Simulation summary

Compound, Space group, Functional, Result
Mg₄RhPtGe₂, P6̄m2, r2SCAN meta-GGA, interband ε_2 at 0.5 eV 14; interband ε_2 at 0.75 eV 21; interband ε_2 at 1 eV 19; interband ε_2 at 1.25 eV 17; interband ε_2 at 1.5 eV 13; interband ε_2 at 2 eV 18
CuAl₂(SeO₃)₄, P2₁/c, r2SCAN+U+rVV10, Cu 3d electron count per atom (filled states) 9.2; band center ε_3d − E_VBM of occupied Cu states -3.12 eV; Al 3p electron count per atom (filled states) 0.7; band center ε_3p − E_VBM of occupied Al states -4.90 eV; Se 4p electron count per atom (filled states) 2.1; band center ε_4p − E_VBM of occupied Se states -4.99 eV